formula & case & theory & remark & result \\
\hline
monoclinic HfO₂(1̄11) hydroxylated to 2.3 bridged and 2.3 terminal OH groups/nm² & I atom (in HfI3; bonded to Hf) of the adsorbed product of the step O-H* + HfI4 → O-HfI3* + HI, θ = 0.76 nm⁻² & HSE06 ΔSCF on r²SCAN+rVV10 geometries & not checked against measurements; the product may have lower forms & I 3d5/2 core-level shift with respect to Hf-bound I in gaseous HfI₄ -2.25 eV \\
Mo(110) (clean surface) & I atom (bonded to 3 Mo of the surface) of reacted EtI (split into C2H5 (on Mo) and I (on Mo)), θ = 0.89 nm⁻² & r²SCAN ΔSCF on r²SCAN+rVV10 geometries & not checked against measurements; other products may be lower & core-level I 3d5/2 binding-energy shift (relative to I bonded to C in gaseous EtI, after adding the adsorbate-free surface's work function) -1.54 eV; initial-state part of the I 3d5/2 shift (relative to I bonded to C in gaseous EtI, after adding the adsorbate-free surface's work function) 1.60 eV; final-state (screening) part of the I 3d5/2 shift (relative to I bonded to C in gaseous EtI, after adding the adsorbate-free surface's work function) -3.14 eV \\